Computed values

## CaGaAlS4 (Cmcm), neutral Al vacancy, 56-atom cell
B1WC results
net spin moment of the cell: 1 μB
largest spin moment on one atom: 0.152 μB